formula; symmetry; theory; result
Hf6NiP2; P-62m; r²SCAN; "shear modulus μ 86.9 GPa; E-modulus 219 GPa; Poisson's ratio 0.26; volumetric mass density 12.3 g/cm3; bulk modulus 151 GPa; universal elastic anisotropy index 0.22"
Cs₅FeO₄; P2₁/c; r2SCAN+U+rVV10; K0 27 GPa